{"formula": "SiC (carborundum)", "sg": "#186", "case": "cubic stacking band of 4 layers on (0001), both faces together", "xc": "HSE06 on r2SCAN geometries", "fault-induced potential step ΔV (electron potential energy), crossing towards the cation face [eV]": -0.510}